AlN (aluminum nitride), Os at the Al position, N↑ − N↓ equivalent to 2 μB at q = -1 and 3 μB at q = -2 by DFT-r2SCAN (remark: such values missed their lab check) => relaxation energy (charge -1, from the geometry of charge -2) 0.90 eV, relaxation energy (charge -2, from the geometry of charge -1) 1.31 eV
Si (silicon), complex of a substitutional Sb impurity and a substitutional S impurity, N↑ − N↓ equivalent to 0 μB at q = +1 and 1 μB at q = 0 by DD-r2SCAN (remark: it has rearranged away from the named sites; such values missed their lab check) => relaxation energy (charge +1, from the geometry of charge 0) 0.04 eV, Huang Rhys factor (charge +1, from the geometry of charge 0) 1.2, effective phonon energy (charge +1, along the +1/0 configuration coordinate) 30 meV, relaxation energy (charge 0, from the geometry of charge +1) 0.03 eV, Huang Rhys factor (charge 0, from the geometry of charge +1) 1.1, effective phonon energy (charge 0, along the +1/0 configuration coordinate) 29 meV
baddeleyite-type hafnium oxide, complex of F in an interstitial position and Ca at the Hf position, N↑ − N↓ equivalent to 0 μB at q = -1 and 1 μB at q = -2 by HISS (remark: the same atoms are lower as another defect; a lower electronic state was found; it has rearranged away from the named sites; one charge is never the lowest (negative U); from an extrapolated curve; such values missed their lab check) => relaxation energy (charge -2, from the geometry of charge -1) 4.73 eV, Huang Rhys factor (charge -2, from the geometry of charge -1) 130
alpha-alumina, complex of H in an interstitial position and Mg at the Al position, net magnetization 0 μB (q = 0), 1 μB (q = -1), metastable geometry for q = 0 by DD-r2SCAN (remark: one charge is never the lowest (negative U); such values missed their lab check) => relaxation energy (charge 0, from the geometry of charge -1) 4.57 eV
GaN (gallium nitride), complex of a Ga monovacancy and P at the N position, N↑ − N↓ equivalent to 0 μB at q = -1 and 1 μB at q = -2 by DFT-r2SCAN (remark: the same atoms are lower as another defect; such values missed their lab check) => relaxation energy (charge -1, from the geometry of charge -2) 0.47 eV, Huang Rhys factor (charge -1, from the geometry of charge -2) 18, effective phonon energy (charge -1, along the -1/-2 configuration coordinate) 20 meV, relaxation energy (charge -2, from the geometry of charge -1) 1.06 eV, Huang Rhys factor (charge -2, from the geometry of charge -1) 37, effective phonon energy (charge -2, along the -1/-2 configuration coordinate) 26 meV
4H-silicon carbide, complex of the C self-interstitial and the C self-interstitial, N↑ − N↓ equivalent to 0 μB at q = +2 and 1 μB at q = +1 by DFT-r2SCAN (remark: such values missed their lab check) => relaxation energy (charge +2, from the geometry of charge +1) 0.38 eV, Huang Rhys factor (charge +2, from the geometry of charge +1) 4.9, effective phonon energy (charge +2, along the +2/+1 configuration coordinate) 69 meV, relaxation energy (charge +1, from the geometry of charge +2) 0.49 eV, Huang Rhys factor (charge +1, from the geometry of charge +2) 5.5, effective phonon energy (charge +1, along the +2/+1 configuration coordinate) 83 meV
β-Si3N4 (P63/m), P on Si's site next to P on Si's site, net spin 0 μB at charge 0 and 1 μB at charge -1 by DFT-HSE06 (remark: it has rearranged away from the named sites; one charge is never the lowest (negative U); from an extrapolated curve; such values missed their lab check) => relaxation energy (charge -1, from the geometry of charge 0) 1.56 eV, Huang Rhys factor (charge -1, from the geometry of charge 0) 38
α-quartz silica, complex of Li in an interstitial position and Zr at the Si position, N↑ − N↓ equivalent to 1 μB at q = 0 and 0 μB at q = -1 by DD-r2SCAN (remark: a lower electronic state was found; such values missed their lab check) => relaxation energy (charge 0, from the geometry of charge -1) 4.10 eV, relaxation energy (charge -1, from the geometry of charge 0) 2.52 eV